Formula, Symmetry, Case, Method, Remark, Result
IrO2, P42/mnm, "Mn substituting for Ir, 1 in 8", hybrid DFT (HSE06), "doubtful: the run may have ended in a false, metastable or unconverged electronic or spin state", spin polarisation near the Fermi level -23.84 %; net spin moment of the cell 1.932 μB
CaCu5-type NdPt₅, -, -, DFT (PBEsol), -, spin polarisation near the Fermi level 61.16 %; largest spin moment on one atom 3.167 μB
half-Heusler ErAuSn, F-43m, "neutral Li interstitial, 24-atom cell", DFT (PBEsol), -, spin polarisation near the Fermi level -85.13 %; net spin moment of the cell 21.21 μB; largest spin moment on one atom 2.584 μB
BaSrFeO₄, Cmcm, -, DFT (r2SCAN), doubtful, spin polarisation near the Fermi level 21.94 %
Ni₇Si, Fm3̄m, -, rVV10, "doubtful: the average over energy may be far from the value at the Fermi level itself, and can even change the other way", spin polarisation near the Fermi level -37.80 %
CrPt₄Cu₃, C2/m, "palladium-for-copper substitution (next to 4 Cr and 8 Pt), 1 in every 12 substituted", DFT (r2SCAN), "doubtful: the average over energy may be far from the value at the Fermi level itself, and can even change the other way", spin polarisation near the Fermi level 26.21 %
Ir6CoGa5, Immm, "(001) surface, 6.4 Å film", DFT (PBEsol), -, spin polarisation near the Fermi level -13.30 %
Nb2Co3Cu, R-3m, "neutral Co vacancy, 24-atom cell", hybrid DFT (HSE06), -, spin polarisation near the Fermi level 4.38 %; largest spin moment on one atom 2.045 μB
antiperovskite MgCo₃C, -, "lead-for-magnesium substitution, 1 in every 8 substituted", DFT-LDA, -, spin polarisation near the Fermi level -15.78 %; largest spin moment on one atom 0.236 μB
Ca6FeN5, P63/mcm, "neutral Fe-on-Ca antisite, 24-atom cell", MS0, -, spin polarisation near the Fermi level 88.98 %; net spin moment of the cell 10 μB; largest spin moment on one atom 3.257 μB
NiCu₅Al₄, P3m1, "silicon-for-aluminum substitution (site 1 of 4), doped with 6.25% silicon", DFT (r2SCAN), -, spin polarisation near the Fermi level -19.62 %; largest spin moment on one atom 0.414 μB
EuPt₂, Fd3̄m, "iron-for-platinum substitution, 1 in every 16 substituted", HSEsol, -, spin polarisation near the Fermi level 2.18 %; net spin moment of the cell 60.73 μB; largest spin moment on one atom 6.989 μB